With scalar-relativistic r2SCAN, we obtain for a free pair of neutral nitrogen and argon atoms (lowest electronic state found, spin-unrestricted) a ⟨S²⟩ value at R = 0.8 Å of 0.75, a ⟨S²⟩ value at R = 0.9 Å of 0.75, a ⟨S²⟩ value at R = 1 Å of 0.75, a ⟨S²⟩ value at R = 1.1 Å of 0.76, a ⟨S²⟩ value at R = 1.2 Å of 0.76 and a ⟨S²⟩ value at R = 1.3 Å of 0.76.
With scalar-relativistic r2SCAN, we obtain for an isolated pair of neutral Se and Ru atoms (lowest electronic state found, spin-unrestricted) a ⟨S²⟩ value at R = 1.3 Å of 0.00, a ⟨S²⟩ value at R = 1.4 Å of 0.00, a ⟨S²⟩ value at R = 1.5 Å of 0.00, a ⟨S²⟩ value at R = 1.6 Å of 0.00, a ⟨S²⟩ value at R = 1.8 Å of 6.01 and a ⟨S²⟩ value at R = 2 Å of 6.01.